DFT results

formula, space group, case, functional, remark, "change in relaxed work of separation per As atom (bulk-to-surface segregation energy, negative if embrittling) [eV]", relative change in relaxed W_sep vs. the pure crystal [%], Griffith work of fracture after relaxation (both fracture surfaces together) [J/m²]
AlN (aluminium nitride), P63mc, "cleavage along a (10-10) plane doped with As at N sites, wurtzite structure, 1.62 As per nm² or 1 per 4 primitive cells of the plane, neutral cell, cut between atomic planes 1.79 Å apart, with Al and N outermost on both sides", r2SCAN+rVV10 on r2SCAN geometries, not checked against measurements; may depend on the slab's thickness, -3.89, -19.3, 4.23